| formula | case | theory | remark | result |
|---|---|---|---|---|
| bare TiN(100) slab | reaction [C4H9S]* + TiCl4 → Cl* + [C4H9S]TiCl3 at a full inhibitor layer of butanethiol (bound by BuSH → C4H9S* + ½ H2; 5.6 per nm²), less one molecule per cell,, supercell area 1.78 nm², p_gas = 10 Pa | transition-state theory on r2SCAN+rVV10 | not checked against measurements; from a constrained structure, not a true saddle; its electronic state is in doubt; the reference layer relaxed to a lower form; with estimated vibrations | lg(r_net / s⁻¹) per site, competing pathways excluded, T = 150 °C -7.1; lg(r_net / s⁻¹) per site, competing pathways excluded, T = 250 °C -6.0; lg(r_net / s⁻¹) per site, competing pathways excluded, T = 350 °C -5.2 |
| bare W(110) | reaction [S]* + SiH2(NEt2)2 → NEt2* + [S]SiH2(NEt2) (SiH2(NEt2)2 = bis(diethylamino)silane) at a full inhibitor layer of butanethiol (bound by BuSH → C4H9* + S* + ½ H2; 2.7 per nm²), 1.48 nm² cell, gas at 10 Pa | transition-state theory on rev-vdW-DF2//r2SCAN+rVV10 | not checked against measurements; from a constrained structure, not a true saddle; the final products' energy is unknown; with estimated vibrations | lg(r_net / s⁻¹) per site, competing pathways excluded, T = 150 °C -31.1; lg(r_net / s⁻¹) per site, competing pathways excluded, T = 250 °C -25.9; lg(r_net / s⁻¹) per site, competing pathways excluded, T = 350 °C -22.3 |
| bare Ru(0001) | reaction Ru(EtCp)2 → C14H17Ru* + H* (by C-H scission; Ru(EtCp)2 = bis(ethylcyclopentadienyl)ruthenium) at a full inhibitor layer of benzotriazole (bound by benzotriazole → C6H5N3*; 1.9 per nm²), less one molecule per cell,, 1.57 nm² cell, gas at 10 Pa | transition-state theory on optB88-vdW//r2SCAN+rVV10 | not checked against measurements; with estimated vibrations | lg(r_net / s⁻¹) per site, competing pathways excluded, T = 150 °C 4.2; lg(r_net / s⁻¹) per site, competing pathways excluded, T = 250 °C 4.1; lg(r_net / s⁻¹) per site, competing pathways excluded, T = 350 °C 4.1 |
| H-terminated Si(100)-(2×1), one H per surface dimer atom | reaction Si-H* + MoO2Cl2 → Si-Cl* + MoHO2Cl at a full inhibitor layer of butylphosphonic acid (bound by BuPO3H2 + H* → PC4H10O3* + H2; 5.1 per nm²), less one molecule per cell,, supercell area 1.18 nm², p_gas = 10 Pa | transition-state theory on optB88-vdW//r2SCAN+rVV10 | not checked against measurements; from a constrained structure, not a true saddle; with estimated vibrations | lg(r_net / s⁻¹) per site, competing pathways excluded, T = 250 °C -7.4; lg(r_net / s⁻¹) per site, competing pathways excluded, T = 400 °C -5.8; lg(r_net / s⁻¹) per site, competing pathways excluded, T = 550 °C -4.8 |
| amorphous SiO2 with 4.1 OH per nm² | reaction MoF6 → MoF5* + F* at a full inhibitor layer of butylphosphonic acid (bound by BuPO3H2 + OH* → PC4H10O3* + H2O; 3.4 per nm²), 1.45 nm² cell, gas at 10 Pa | transition-state theory on r2SCAN+rVV10 | not checked against measurements; an unconfirmed saddle; one patch of a glass that a learned potential made; the product can fall back, so it assumes a further step that takes 1 s; the slab has a lower form; with estimated vibrations | lg(r_net / s⁻¹) per site, competing pathways excluded, T = 250 °C -13.9; lg(r_net / s⁻¹) per site, competing pathways excluded, T = 400 °C -13.5; lg(r_net / s⁻¹) per site, competing pathways excluded, T = 550 °C -13.3 |
| hydroxylated m-ZrO₂(-111) with 4.5 bridging OH/nm² | reaction O-H* + MoCl5 → O-MoCl4* + HCl at a full inhibitor layer of (dimethylamino)trimethylsilane (bound by SiMe3(NMe2) + H* → SiC3H9* + C2H7N; 3.0 per nm²), supercell area 1.33 nm², p_gas = 10 Pa | transition-state theory on optB88-vdW//r2SCAN+rVV10 | not checked against measurements; a surface atom is drawn up, over an unknown barrier; from a constrained structure, not a true saddle; other bonds change too; with estimated vibrations | lg(r_net / s⁻¹) per site, competing pathways excluded, T = 250 °C -20.4; lg(r_net / s⁻¹) per site, competing pathways excluded, T = 400 °C -15.9; lg(r_net / s⁻¹) per site, competing pathways excluded, T = 550 °C -13.0 |
| amorphous Si3N4 with 4.3 NH2 and 4.3 NH per nm² | reaction N-H* + Ru(tmm)(CO)3 → N-Ru(CO)3(tmm·H)* (Ru(tmm)(CO)3 = tricarbonyl(trimethylenemethane)ruthenium) at a full inhibitor layer of butyltrihydroxysilane (bound by Si(nBu)(OH)3 + NH2* → SiC4H11O3* + NH3; 3.4 per nm²), less one molecule per cell,, 1.16 nm² cell, gas at 10 Pa | transition-state theory on ωB97M-V//r2SCAN+rVV10 | not checked against measurements; its edge-sharing tetrahedra may be unusually reactive; one patch of a glass that a learned potential made; the product can fall back, so it assumes a further step that takes 1 s; the reference layer relaxed to a lower form; the slab has a lower form; with estimated vibrations | lg(r_net / s⁻¹) per site, competing pathways excluded, T = 150 °C -19.3; lg(r_net / s⁻¹) per site, competing pathways excluded, T = 250 °C -18.2; lg(r_net / s⁻¹) per site, competing pathways excluded, T = 350 °C -17.4 |
| bare (111) face of copper | reaction [C4H9S]* + HfCp(NMe2)3 → NMe2* + [C4H9S]Hf(C5H5)(NMe2)2 (HfCp(NMe2)3 = (cyclopentadienyl)tris(dimethylamido)hafnium) at a full inhibitor layer of butanethiol (bound by BuSH → C4H9S* + ½ H2; 6.1 per nm²), less one molecule per cell,, supercell area 1.48 nm², p_gas = 10 Pa | transition-state theory on optB88-vdW//r2SCAN+rVV10 | not checked against measurements; a surface atom is drawn up, over an unknown barrier; an inhibitor lifts off the surface, over an unknown barrier; from a constrained structure, not a true saddle; the final products' energy is unknown; with estimated vibrations | lg(r_net / s⁻¹) per site, competing pathways excluded, T = 150 °C -25.7; lg(r_net / s⁻¹) per site, competing pathways excluded, T = 250 °C -21.3; lg(r_net / s⁻¹) per site, competing pathways excluded, T = 350 °C -18.2 |
| amorphous Al2O3 with 7.2 OH per nm² | reaction [C4H7O2]* + Mo(CO)6 → [C4H7O2]Mo(CO)5* + CO at a full inhibitor layer of butanoic acid (bound by nPrCOOH + OH* → C4H7O2* + H2O; 4.5 per nm²), 1.11 nm² cell, gas at 10 Pa | transition-state theory on r2SCAN+rVV10 | not checked against measurements; one patch of a glass that a learned potential made; the slab has a lower form; with estimated vibrations | lg(r_net / s⁻¹) per site, competing pathways excluded, T = 150 °C -14.7; lg(r_net / s⁻¹) per site, competing pathways excluded, T = 250 °C -11.9; lg(r_net / s⁻¹) per site, competing pathways excluded, T = 350 °C -10.0 |
| a-HfO₂ (6.7 OH/nm²) | reaction O-H* + Hf(NMe2)4 → O-Hf(NMe2)3* + HNMe2 (Hf(NMe2)4 = tetrakis(dimethylamido)hafnium) at a full inhibitor layer of pyrrole (bound by pyrrole + OH* → C4H4N* + H2O; 3.3 per nm²), less one molecule per cell,, supercell area 1.19 nm², p_gas = 10 Pa | transition-state theory on HSE06-D3(BJ)//r2SCAN+rVV10 | not checked against measurements; from a constrained structure, not a true saddle; one patch of a glass that a learned potential made; the top may be a constrained point on the way into the layer; with estimated vibrations | lg(r_net / s⁻¹) per site, competing pathways excluded, T = 150 °C 2.5; lg(r_net / s⁻¹) per site, competing pathways excluded, T = 250 °C 1.1; lg(r_net / s⁻¹) per site, competing pathways excluded, T = 350 °C -0.3 |
| p(2×2) asymmetric-dimer structure of clean Ge(100) | reaction B2H6 → B2H5* + H*, supercell area 1.28 nm², p_gas = 10 Pa | transition-state theory on rev-vdW-DF2//r2SCAN+rVV10 | this method missed its lab check on sticking probabilities; a lower path may exist; other bonds change too; the product can fall back, so it assumes a further step that takes 1 s | lg(r_net / s⁻¹) per site, competing pathways excluded, T = 150 °C -1.7; lg(r_net / s⁻¹) per site, competing pathways excluded, T = 250 °C -2.7; lg(r_net / s⁻¹) per site, competing pathways excluded, T = 350 °C -4.1; lg(r_net / s⁻¹) per site, competing pathways excluded, T = 450 °C -5.0 |
| a-WO₃ with 4.1 OH/nm² (W native oxide model) | reaction O-H* + HfCl4 → O-HfCl3* + HCl, supercell area 1.46 nm², p_gas = 10 Pa | transition-state theory on HSE06-D3(BJ)//r2SCAN+rVV10 | r2SCAN+rVV10 missed its lab check on sticking probabilities; one patch of a glass that a learned potential made | lg(r_net / s⁻¹) per site, competing pathways excluded, T = 150 °C 4.2; lg(r_net / s⁻¹) per site, competing pathways excluded, T = 250 °C 4.1; lg(r_net / s⁻¹) per site, competing pathways excluded, T = 350 °C 4.1; lg(r_net / s⁻¹) per site, competing pathways excluded, T = 450 °C 4.0 |
| bare (110) face of molybdenum | reaction MoO2Cl2 → MoO2Cl* + Cl* at a full inhibitor layer of aniline (bound by aniline → C6H6N* + ½ H2; 2.6 per nm²), less one molecule per cell,, supercell area 1.54 nm², p_gas = 10 Pa | transition-state theory on optB88-vdW//r2SCAN+rVV10 | not checked against measurements; the product can fall back, so it assumes a further step that takes 1 s; with estimated vibrations | lg(r_net / s⁻¹) per site, competing pathways excluded, T = 250 °C -1.3; lg(r_net / s⁻¹) per site, competing pathways excluded, T = 400 °C -1.0; lg(r_net / s⁻¹) per site, competing pathways excluded, T = 550 °C -0.8 |
| a-TiO₂ (4.1 OH/nm²) | reaction O-H* + MoCl5 → O-MoCl4* + HCl at a full inhibitor layer of trimethoxy(propyl)silane (bound by Si(nPr)(OMe)3 + H* → SiC5H13O2* + CH4O; 2.0 per nm²), supercell area 1.46 nm², p_gas = 10 Pa | transition-state theory on optB88-vdW//r2SCAN+rVV10 | not checked against measurements; from a constrained structure, not a true saddle; one patch of a glass that a learned potential made; the separated products may be too high; with estimated vibrations | lg(r_net / s⁻¹) per site, competing pathways excluded, T = 250 °C -1.0; lg(r_net / s⁻¹) per site, competing pathways excluded, T = 400 °C -1.1; lg(r_net / s⁻¹) per site, competing pathways excluded, T = 550 °C -1.2 |